Crystal	Space group	Theory	E_form [eV/atom]
W8Os2C7	R-3m	PBEsol	-0.1